Calculated properties

Calculations on a Mo atom (bonded to 5 Cl, and to O of the surface) of intact adsorbed MoCl5 on OH-terminated α-cristobalite SiO2(101) bearing 4.9 single Si–OH groups per square nanometer (θ = 0.61 nm⁻²) with r2SCAN+rVV10 yield a distance from Mo to its nearest bonded Cl neighbour of 2.22 Å, a largest bond length d(Mo–Cl) of 2.35 Å, a distance from adsorbate Mo to the bonded surface O atom of 2.28 Å and a height relative to the topmost heavy atom of the surface before adsorption of 1.8 Å.